Simulation summary

## bare Ta(110), ordered monolayer of the carboxylic acid C19H38O2 (R-COOH → RCOO* + ½ H2, R = octadecyl), 4.35 molecules per nm², 1 per cell
rev-vdW-DF2 results
remark: this kind of calculation missed its lab check; such changes were mostly too negative; a carboxylate has bent over, and binds through its carbon too
ΔΦ: -1.60 eV

## pair of neutral Rb and Au atoms in vacuum, lowest state found, referenced to the free atoms
scalar-relativistic LDA results
remark: not checked against measurements
interatomic potential at 2.4 Å: -2.556 eV

## reaction Ru(cyclo[C(CH2CH2)CHCHCHCH])(dmpd)* → Ru(dmpd)* + cyclo[C(CH2CH2)CHCHCHCH]* on Ru(10-11), dmpd: 2,4-dimethylpentadienyl
harmonic transition-state theory on optB88-vdW//rev-vdW-DF2 results
remark: the same calculation in rev-vdW-DF2 missed its lab check on barriers
log10(k1/s⁻¹), forward step, T = 200 °C: 10.3
log10(k1/s⁻¹), forward step, T = 300 °C: 10.8
log10(k1/s⁻¹), forward step, T = 400 °C: 11.1
log10 of the reverse rate constant in s⁻¹ at 300 °C, per site at unit coverages: 8.3

## indium gallium zinc oxide (P2/m), defect pair of a Hf dopant on an In site and an O self-interstitial (Hf_In–Oᵢ), Ga and Zn ordered in rows, charge 0, spin 1/2, on the In site with 6 O at a mean 2.19 Å, about Cs symmetry, nucleus: In with 6 O at 2.13 to 2.28 Å, 3.04 Å from the atom with the most spin, mean of 2 alike
PBEsol on HSE06 geometries results
remark: this charge is never the stable one
¹¹⁵In nuclear quadrupole coupling constant: -183 MHz
spin-up minus spin-down electron count in the atom's Voronoi cell: 0.000 electrons

## clean RuAl(110) slab, C atom (in C2H5; bonded to 3 H and C, and to Ru of the surface; one of 2 alike) of reacted GaEt3 (split into C2H5Ga (on Al and Ru) and 2 × C2H5 (on Ru)), θ = 1.00 nm⁻²
RPBE ΔSCF on r²SCAN+rVV10 geometries results
remark: its lab check passed, but had no case like this; other products may be lower
carbon 1s electron binding energy below the Fermi level after calibration against a single experimental peak: 285.26 eV

## monoclinic hafnium dioxide, defect pair of a F dopant on an O site and the Hf vacancy (FO–VHf), -3 charge state, on the oxygen site with 3 hafnium neighbors between 2.04 and 2.14 Å
r2SCAN meta-GGA results
remark: such values missed their lab check
O 1s binding energy shift relative to defect-free bulk in the initial-state approximation (single atom 2.3 Å from the defect centre): -1.14 eV
initial-state O 1s BE shift vs. pristine bulk (one atom at 2.4 Å from the defect center, lower-valued of 2 distinct environments there): -1.44 eV
initial-state O 1s core-level binding energy shift relative to the pristine crystal for an atom 2.4 Å from the defect center (higher value of 2 inequivalent site types at that distance): -1.32 eV
O 1s binding energy shift relative to defect-free bulk in the initial-state approximation (single atom 2.8 Å from the defect centre): -1.37 eV
O 1s binding energy shift relative to defect-free bulk in the initial-state approximation (single atom 3.0 Å from the defect centre): -1.31 eV
O 1s binding energy shift relative to defect-free bulk in the initial-state approximation (single atom 3.1 Å from the defect centre): -0.44 eV

## Rh₂CaGe₂ (I4/mmm), at the r2SCAN equilibrium geometry
HSE06 + Boltzmann transport with a constant mean free path results
remark: the same calculation in r2SCAN missed its lab check; the mean Hall coefficient's sign depends on the scattering that is assumed
Hall carrier density at 295 K from the absolute value of the average Hall coefficient: 12.2 ×10²² cm⁻³
μ_Hall/ℓ (T = 295 K, MFP ℓ in nm): 0.276 cm² V⁻¹ s⁻¹

## OSiO adsorbed on Si-terminated MnP-type RhSi(011) (axes b < a < c)
rev-vdW-DF2 results
minimum adsorbate–surface O–Si distance: 1.72 Å
minimum adsorbate–surface Si–Rh distance: 2.29 Å
shortest adsorbate-surface Si-Si bond length: 2.53 Å
maximum O-Si bond length within the adsorbate: 1.67 Å

## H diffusion along the Σ3 (111)[1-10] symmetric tilt grain boundary in bcc Mo
RPBE results
remark: the same calculation in r2SCAN missed its lab check
H_i migration barrier, [11̄0] direction: 0.55 eV
H_i migration barrier, [112̄] direction: 0.55 eV

## elemental silicon (Fd3̄m), cleavage along the (210) plane, cut across the 0.61 Å interlayer gap
r2SCAN meta-GGA results
maximum local magnetic moment at a rigid opening of 1.9 Å: 0.16 Bohr magnetons
maximum local magnetic moment at a rigid opening of 2.6 Å: 0.22 Bohr magnetons
maximum local magnetic moment at a rigid opening of 3.6 Å: 0.18 Bohr magnetons
maximum local magnetic moment at large rigid separation: 0.18 Bohr magnetons

## OH-terminated amorphous SiO₂ (4.1 OH nm⁻²), band of the bend of OH bonded to Si (the highest in wavenumber of 3 such; one mode per cell) at the reacting site after the step O-H* + Hf(NEtMe)4 → O-Hf(NEtMe)3* + HNEtMe, cell area 1.5 nm²
rev-vdW-DF2 results
remark: not checked against measurements; one small patch, and a learned potential made the glass; the product may have lower forms
IR band intensity per simulation cell (electric field along the surface normal): 15 km/mol

## AlAs (F-43m), Be on Al's site at the intrinsic stacking fault on (111), charge -1
PBEsol on r²SCAN geometries results
remark: not checked against measurements
dopant segregation energy at the site closest to the fault plane, taken from the side of the polar fault with the lower dopant energy, negative values meaning segregation is favored: 0.049 eV
minimum segregation energy over sites near the planar fault, for the side of the polar fault on which the defect has the lower energy, negative if bound to the fault: 0.025 eV

## gaseous SnH3Et, name: ethyltrihydridotin
ωB97X-D3(BJ) results
zero-point vibrational energy (ZPVE): 2.337 eV

## gas-phase dissociative electron attachment e⁻ + BMe(OEt) → B(OEt) + CH3⁻
r²SCAN-D4//ωB97X-D3(BJ) results
remark: not checked against measurements
minimum energy thermochemically required for the reaction at 0 K: 2.68 eV

## aqueous Si(BH3⁻)(SiH3)(OH)-H, unreacted, with the bond to be attacked shown as a dash
ωB97M-V/SMD//B3LYP-D4 results
remark: continuum solvation is poor at so high a charge
Si-H Wiberg bond order (bond to the leaving group): 0.88
IAO charge on the central Si atom: 0.83 e
IAO charge on the leaving H: -0.21 e
HOMO energy level (E_HOMO): -8.387 eV
E_LUMO (possibly a diffuse state): 0.977 eV

## amorphous In-Ga-Zn-O (In:Ga:Zn = 2:2:1), O atom (bonded to 2 In and 1 Ga at 1.81 to 2.21 Å), undefected host, quenched structure no. 6
LAK on r²SCAN geometries results
remark: such values missed their lab check; a learned potential made the glass
NQCC C_Q for ¹⁷O: 4.55 MHz

## amorphous In-Ga-Zn-O (In:Ga:Zn = 1:1:2), Zn atom (bonded to 4 O; 2.65 Å from the defect) at interstitial H (charge -1; as H on metal; nearest metals Zn at 1.7 Å, Zn at 1.7 Å, Zn at 2.7 Å, In at 2.9 Å and Zn at 3.0 Å)
r2SCAN meta-GGA results
remark: such values missed their lab check; a learned potential made the glass; usually not the lowest form at this charge
⁶⁷Zn NMR quadrupolar coupling parameter C_Q: 24.4 MHz
quadrupole asymmetry parameter η: 0.75

## aqueous complex formation ([Ni(H₂O)₆]^2+ + NO₂^- = [Ni(NO₂)(H₂O)₄]^+ + 2 H₂O), ligand, in any protonation state: nitrite
LC-ωPBE-D3(BJ)/SMD//B3LYP-D4 with no outer waters results
remark: the same calculation in ωB97M-V/SMD missed its lab check; the method's mean absolute error on like measurements is 8.8 log units
common logarithm of the equilibrium binding constant at 25 °C: 5.1

## the aqueous reaction HF + Hf(OH)3(NH2) → NH3 + HfF(OH)3, undissociated molecules at 1 mol/L in pure water, no explicit solvent
ωB97M-V/C-PCM//B3LYP-D4 results
remark: checked against only a few measurements
reaction Gibbs energy ΔrG at 25 °C: -145.8 kJ/mol

## interstitial O in amorphous In-Ga-Zn oxide (In:Ga:Zn = 2:3:1), at a site where it rests at charge 0 as a peroxide ion, with O bonded to In at 2.12 Å, In at 2.19 Å, and O bonded to Ga at 2.00 Å, Ga at 2.03 Å, Fermi level at the conduction band minimum, against ½O2
HSE06 (relaxed in HSE06) results
remark: a learned potential made the glass; not checked against measurements, and a related check on crystals missed; one site in one model
formation energy in charge state 0: 1.13 eV
formation energy in charge state -1: 0.19 eV
formation energy in charge state -2: -1.33 eV

## single Na atom on unsupported monolayer hexagonal BN with one B vacancy at 6% equibiaxial tensile strain, in its adsorbed configuration
r²SCAN+rVV10 results
remark: this method missed its lab check
out-of-plane distance from the centre plane of the sheet: 1.55 Å

## Re_Mo–H_ad complex in free-standing monolayer 2H-MoSe₂
HSE06 hybrid DFT results
remark: the same atoms are lower as another defect; such sites, shapes and spins missed their lab check
total spin magnetisation (q = -1): 1 Bohr magnetons
distance from Re to the nearest Se atom, charge state q = -1: 2.47 Å
Bader (QTAIM) charge of the Re atom, q = -1: 0.67 e
distance from H to the nearest Se atom, charge state q = -1: 1.56 Å
height of the H atom above the outermost atomic plane (q = -1): 1.21 Å
Bader (QTAIM) charge of the H atom, q = -1: -0.15 e

## a-Al₂O₃ with a surface OH coverage of 7.2 per nm², Mo(CO)6 adsorbed on a full inhibitor layer of aniline (bound by aniline + OH* → C6H6N* + H2O; 4.5 per nm²), less one molecule per cell,, 1.11 nm² supercell
transition-state theory on HSE06-D3(BJ)//r²SCAN+rVV10 results
remark: not checked against measurements; one patch of a glass that a learned potential made; the slab has a lower form; with estimated vibrations
kB T² d ln k_des/dT for molecular desorption at 250 °C: 0.46 eV
common logarithm of k_des in s⁻¹ for the molecularly adsorbed species leaving intact at 150 °C: 10.9
common logarithm of k_des in s⁻¹ for the molecularly adsorbed species leaving intact at 250 °C: 12.0
common logarithm of k_des in s⁻¹ for the molecularly adsorbed species leaving intact at 350 °C: 12.7

## β-Si₃N₄(0001) with Si-H and NH surface densities of 6.0 and 6.0 nm⁻², (dimethylamino)trimethylsilane adsorbed, 1.50 nm² supercell
ωB97M-V//r²SCAN+rVV10 results
remark: not checked against measurements
E_ads of the molecule (negative = bound): -0.66 eV